Q: What does PBEsol give for hexagonal CuPdCo$_{4}$ [P-6, No. 174] (uniaxial [11-20] strain of +1.6%)?
A: The mean atomic volume is 11.4 Å³/atom.

Task: estimate the SevenNet-l3i5 (machine-learned potential) result for trigonal Sc$_{6}$O [P-31m, No. 162] (remark: without LO-TO splitting).
Answer: ω$_{max}$(Γ) 443 cm^-1